| formula | space group | theory | result |
|---|---|---|---|
| LaFeSi2 | #63 | r²SCAN | root-mean-square displacement of La along one axis at 298 K 0.070 Å; root-mean-square displacement of Fe along one axis at 298 K 0.079 Å; root-mean-square displacement of Si along one axis at 298 K 0.080 Å |
| double perovskite LiLa2RuO6 | - | r²SCAN | root-mean-square displacement of Li along one axis at 298 K 0.117 Å; root-mean-square displacement of La along one axis at 298 K 0.079 Å; root-mean-square displacement of Ru along one axis at 298 K 0.062 Å; root-mean-square displacement of O along one axis at 298 K 0.088 Å |
| ordered Ga0.5Al0.5O | #166 | r²SCAN | root-mean-square displacement of Ga along one axis at 298 K 0.084 Å; root-mean-square displacement of Al along one axis at 298 K 0.054 Å; root-mean-square displacement of O along one axis at 298 K 0.059 Å |
| La2MnTiS6 | #14 | r²SCAN | root-mean-square displacement of La along one axis at 298 K 0.103 Å; root-mean-square displacement of Mn along one axis at 298 K 0.110 Å; root-mean-square displacement of Ti along one axis at 298 K 0.107 Å; root-mean-square displacement of S along one axis at 298 K 0.097 Å |